DFT results

Calculations on the initial uptake of HfI4 after the inhibitor acetylacetone (enol) (100 Pa; a layer with a one-molecule gap in each cell wherever it stays) on clean tungsten (110) versus OH-terminated amorphous SiO$_{2}$ (4.1 OH/nm²) (P$_{prec}$ = 10 Pa) with transition-state theory on r²SCAN+rVV10 (no better than guessing on published processes) (remark: this method missed its lab check on sticking probabilities; first steps on ideal surfaces, not a film's selectivity; one patch of a glass that a learned potential made; the reference surface relaxed to a lower form; the slab has a lower form; this approach missed its lab check on selectivity; uptake on W(110) may be too high) yield a log10 of the uptake selectivity for W(110) over SiO$_{2}$ (ratio of rates) at 150 °C of 0.0, a log10 of the uptake selectivity for W(110) over SiO$_{2}$ (ratio of rates) at 250 °C of 0.0 and a log10 of the uptake selectivity for W(110) over SiO$_{2}$ (ratio of rates) at 350 °C of 0.0.